{"formula": "RhMgAs", "sg": "P4/nmm", "xc": "r2SCAN", "net magnetization [μB/atom]": 0.07}
{"formula": "Rh2NbZr3", "sg": "P4/mmm", "xc": "r2SCAN", "interband contribution to ε2 at 0.5 eV": 88, "interband contribution to ε2 at 0.75 eV": 64, "interband contribution to ε2 at 1 eV": 53, "interband contribution to ε2 at 1.25 eV": 40, "interband contribution to ε2 at 1.5 eV": 30, "interband contribution to ε2 at 2 eV": 20}
{"formula": "LiBaIn", "sg": "I4/mmm", "xc": "r2SCAN", "plasma energy ħω_p [eV]": 2.13, "square root of the mean-square Fermi velocity [×10⁵ m/s]": 3.40, "resistivity–mean free path product (ρλ) [×10⁻¹⁶ Ω m²]": 42.6, "smallest principal plasma frequency [eV]": 0.71, "largest principal plasma frequency [eV]": 2.56, "ρ0λ along the best axis [×10⁻¹⁶ Ω m²]": 29.8}
{"formula": "AuPd4Fe3", "sg": "Pmma", "xc": "r2SCAN", "formation energy from the elements [eV/atom]": -0.09}
{"formula": "KH5", "sg": "Imm2", "xc": "r2SCAN", "shortest H–H distance [angstrom]": 0.75, "distance between the nearest potassium and hydrogen atoms [angstrom]": 2.68}
{"formula": "MoTiB3", "sg": "Cmcm", "xc": "r2SCAN", "resistivity–mean free path product along the worst axis [×10⁻¹⁶ Ω m²]": 14.3}
{"formula": "InNb2Ti", "sg": "P4/mmm", "xc": "r2SCAN", "In 5p PDOS per atom integrated over occupied states": 2.5, "occupied In 5p band centre relative to EF [eV]": -2.57}
{"formula": "Zn6Cu3Pt2", "sg": "P1", "xc": "r2SCAN", "interband contribution to ε2 at 0.5 eV": 90, "interband contribution to ε2 at 0.75 eV": 64, "interband contribution to ε2 at 1 eV": 44, "interband contribution to ε2 at 1.25 eV": 29, "interband contribution to ε2 at 1.5 eV": 20, "interband contribution to ε2 at 2 eV": 11}
{"formula": "CuMgY2", "sg": "Cmcm", "xc": "r2SCAN", "mean Bader effective charge QB of Y [e]": 1.11, "mean Bader effective charge QB of Mg [e]": 0.10, "mean Bader effective charge QB of Cu [e]": -2.32}
{"formula": "monoclinic CrI3", "xc": "r2SCAN+U+rVV10", "11 component of the elastic stiffness tensor in Voigt notation [GPa]": 47.9, "12 component of the elastic stiffness tensor in Voigt notation [GPa]": 11.1, "13 component of the elastic stiffness tensor in Voigt notation [GPa]": 5.7, "22 component of the elastic stiffness tensor in Voigt notation [GPa]": 48.6, "23 component of the elastic stiffness tensor in Voigt notation [GPa]": 5.6, "33 component of the elastic stiffness tensor in Voigt notation [GPa]": 25.1}
{"formula": "Cu5Pd5Sr2", "sg": "Pmmm", "xc": "r2SCAN", "K0 [GPa]": 111}
{"formula": "In4Cu2La3", "sg": "C2/m", "xc": "r2SCAN", "cell volume per atom [Å³/atom]": 25.9}
{"formula": "Mg2YLa6", "sg": "Fmmm", "xc": "r2SCAN", "net magnetization [μB/atom]": 0.16}
{"formula": "C12H12CuN4O4", "sg": "C2/c", "xc": "r2SCAN+rVV10", "44 component of the elastic stiffness tensor in Voigt notation [GPa]": 13.4, "55 component of the elastic stiffness tensor in Voigt notation [GPa]": 13.6, "66 component of the elastic stiffness tensor in Voigt notation [GPa]": 5.8, "15 component of the elastic stiffness tensor in Voigt notation [GPa]": -3.8, "25 component of the elastic stiffness tensor in Voigt notation [GPa]": -7.1, "35 component of the elastic stiffness tensor in Voigt notation [GPa]": 0.9}
{"formula": "WRb2O2F4", "sg": "C2/m", "xc": "r2SCAN", "conduction-band density-of-states effective mass [m₀]": 24, "effective conduction band density of states (300 K) [cm⁻³]": 3e+21, "CB1–CB2 separation [eV]": 1.50, "mh [m₀]": 31, "m*_DOS,h [m₀]": 23, "valence-band effective DOS at room temperature [cm⁻³]": 2.8e+21}
{"formula": "WCa2O5", "sg": "C2", "xc": "HSE06", "calculated direct band gap [eV]": 5.26, "calculated Eg (with SOC) [eV]": 5.00, "calculated direct band gap with SOC [eV]": 5.16}
{"formula": "Co7Si", "sg": "Fm-3m", "xc": "r2SCAN", "site-projected magnetic moment of Si [Bohr magnetons]": -0.05}
{"formula": "Pd4LaAs3", "sg": "P4/mmm", "xc": "r2SCAN", "absorption cross section per particle volume (C_abs/V) for a small sphere immersed in water, 400 to 700 nm [μm²/μm³]": 20, "absorption cross section per particle volume (C_abs/V) for a small sphere immersed in water, 700 to 1350 nm [μm²/μm³]": 7.7}
{"formula": "ScZnCaNaSi4O12", "sg": "C2", "xc": "r2SCAN", "Ca quadrupolar coupling constant CQ (absolute value) [MHz]": 4.59, "highest-frequency Ca NQR line [MHz]": 0.931, "electric field gradient (EFG) Vzz at zinc nuclei [×10²¹ V/m²]": 1.47, "η of the EFG at Zn": 0.01, "Zn quadrupolar coupling constant CQ (absolute value) [MHz]": 4.35, "highest-frequency Zn NQR line [MHz]": 1.30}
{"formula": "SnAl5Ca4Sr", "sg": "P-6m2", "xc": "r2SCAN", "mean Bader effective charge QB of Sr [e]": 1.22, "mean Bader effective charge QB of Ca [e]": 1.29, "mean Bader effective charge QB of Al [e]": -0.82, "mean Bader effective charge QB of Sn [e]": -2.31}
{"formula": "Ir6HfY5", "sg": "Cmmm", "xc": "r2SCAN", "average Bader volume of Y [Å³]": 13.5, "average Bader volume of Hf [Å³]": 12.9, "average Bader volume of Ir [Å³]": 25.6}
{"formula": "FePd2Pt8", "sg": "C2/m", "xc": "r2SCAN", "Fermi-level density of states g(EF) in the presence of SOC [per eV per atom]": 1.02}
{"formula": "NpBa2Na3S6", "sg": "C2/m", "xc": "r2SCAN+rVV10", "b-axis electron effective mass [m₀]": 3.5, "conduction-band effective mass along a [m₀]": 5.5}
{"formula": "Ni14RhZn", "sg": "Amm2", "xc": "r2SCAN", "formation energy from the elements [eV/atom]": 0.00}
{"formula": "CuBaF5", "sg": "Immm", "xc": "r2SCAN", "b-axis electron effective mass [m₀]": 2.2, "me* along c [m₀]": 6.4}
{"formula": "CoFeGe2O6", "sg": "C2/c", "xc": "r2SCAN+U", "mean Bader effective charge QB of Co [e]": 1.45, "mean Bader effective charge QB of Fe [e]": 1.52, "mean Bader effective charge QB of Ge [e]": 2.44, "mean Bader effective charge QB of O [e]": -1.31}
{"formula": "TiSc3Li3Se8", "sg": "R-3m", "xc": "r2SCAN", "conduction-band density-of-states effective mass [m₀]": 2.7, "effective conduction band density of states (300 K) [cm⁻³]": 1.1e+20, "CB1–CB2 separation [eV]": 0.00, "mh [m₀]": 0.48, "m*_DOS,h [m₀]": 1.3, "valence-band effective DOS at room temperature [cm⁻³]": 3.5e+19}
{"formula": "AlZnIr2Mn2Ti2", "sg": "P-4m2", "xc": "r2SCAN", "density of states at the Fermi level [per eV per atom]": 0.68}
{"formula": "Mg16Al13", "sg": "Cm", "xc": "r2SCAN", "44 component of the elastic stiffness tensor in Voigt notation [GPa]": 37.6, "55 component of the elastic stiffness tensor in Voigt notation [GPa]": 22.0, "66 component of the elastic stiffness tensor in Voigt notation [GPa]": 21.4, "15 component of the elastic stiffness tensor in Voigt notation [GPa]": -1.3, "25 component of the elastic stiffness tensor in Voigt notation [GPa]": 0.2, "35 component of the elastic stiffness tensor in Voigt notation [GPa]": -2.9}
{"formula": "Sc2ZrAu6", "sg": "C2/m", "xc": "r2SCAN", "intensity reflection coefficient at 450 nm [%]": 46, "intensity reflection coefficient at 550 nm [%]": 48, "intensity reflection coefficient at 633 nm [%]": 49, "intensity reflection coefficient at 650 nm [%]": 49}
{"formula": "Ga3Bi5Cl12", "sg": "R-3c", "xc": "r2SCAN with spin–orbit coupling", "valence-band spin splitting Δv [meV]": 0.00, "coefficient α of the SOC-induced valence-band spin splitting [eV Å]": 0.00, "energy separation of the spin-split conduction bands [meV]": 0.00, "k-linear conduction-band spin-splitting coefficient [eV Å]": 0.00}
{"formula": "Ni2Mg3La", "sg": "C2/m", "xc": "r2SCAN", "density of states at the Fermi level [per eV per atom]": 0.50}